Simulation summary

Q: What does PBEsol give for MnFe2Co (P3m1)?
A: The lowest optical phonon at the zone centre (negative if imaginary) is 155.3 cm⁻¹.

Task: estimate the HSE03 result for R8 Si.
Answer: computed gap between filled and empty levels 0.000 eV